Calculated properties

Calculations on orthorhombic Al₂GaPSb₂ (space group Imm2, orthorhombic) with MS-PBEl yield a conduction-band effective mass of 0.19 m_0.
With PBEsol, we obtain for YAgS2 (space group P2/m) a conduction-band effective mass of 0.57 m_0.
With HISS, we obtain for MgBeZn2Te4 (space group P3m1) (remark: doubtful) a conduction-band effective mass of 0.17 m_0.
With PBEsol, we obtain for orthorhombic Cu₂MgSiS₂Se₂ (space group Fmm2, orthorhombic) a conduction-band effective mass of 0.18 m_0.
With rVV10, we obtain for a sheet of rhombohedral neptunyl(VI) fluoride (space group R3̄m, rhombohedral) (2L) (remark: doubtful: the gap is so narrow that the bands may be inverted) a conduction-band effective mass of 6.72 m_0.
With r2SCAN, we obtain for Cd2Sn2P3As (space group C2) a conduction-band effective mass of 0.05 m_0.
With MS1, we obtain for trigonal potassium hexahydridosilicate (space group P3̄m1, trigonal) a conduction-band effective mass of 0.46 m_0.
With rVV10, we obtain for monoclinic ordered GaSe₀.₅S₀.₅ (space group P2/m, monoclinic) a conduction-band effective mass of 0.11 m_0.
With revTPSS, we obtain for tetragonal Co₂Nb₂SiGe (space group P4̄m2, tetragonal) a conduction-band effective mass of 0.24 m_0.
Calculations on rhombohedral YLi₂RbCl₆ (space group R3̄, rhombohedral) with r2SCAN (remark: doubtful) yield a conduction-band effective mass of 2.29 m_0.
With HSE06, we obtain for orthorhombic CdRbKSiS₄ (space group I222, orthorhombic) a conduction-band effective mass of 0.35 m_0.
With vdW-DF-cx, we obtain for MgCd3Zn2S6 (space group P31m) a conduction-band effective mass of 0.16 m_0.
Calculations on orthorhombic PbLa₂O₅ (space group Pbam, orthorhombic) with HISS yield a conduction-band effective mass of 0.38 m_0.
Calculations on orthorhombic ordered Cd₀.₇₅Zn₀.₂₅Te (space group Pmc2₁, orthorhombic) with r2SCAN yield a conduction-band effective mass of 0.10 m_0.
With PBEsol, we obtain for monoclinic Zn₄Cd₂Mg₂Te₃Se₅ (space group Pm, monoclinic) a conduction-band effective mass of 0.09 m_0.
With LAK, we obtain for monoclinic Y₄SeS₃Te₂ (space group C2, monoclinic) a conduction-band effective mass of 0.43 m_0.
Calculations on AlIn2GaP3Sb (space group Pm) with PBEsol yield a conduction-band effective mass of 0.08 m_0.
With r2SCAN, we obtain for Mg2AsP7 (space group P1) a conduction-band effective mass of 0.42 m_0.
With r²SCAN+D3(BJ), we obtain for TaS2H (space group R3m) a conduction-band effective mass of 0.66 m_0.
With r2SCAN, we obtain for rhombohedral Sb₄SiSe₂S₆ (space group R3m, rhombohedral) (remark: doubtful) a conduction-band effective mass of 0.31 m_0.
With LAK, we obtain for orthorhombic BiBa₂Li₂Sb (space group Imma, orthorhombic) (remark: doubtful) a conduction-band effective mass of 0.53 m_0.
With mBJ, we obtain for AlIn3O6 (space group Cm) a conduction-band effective mass of 0.31 m_0.
Calculations on a sheet of rhombohedral HfSeH₂ (space group R3̄m, rhombohedral) (2L) with rVV10 yield a conduction-band effective mass of 0.68 m_0.
With PBEsol, we obtain for monoclinic ZnMgC₂N₄ (space group P2/m, monoclinic) a conduction-band effective mass of 0.60 m_0.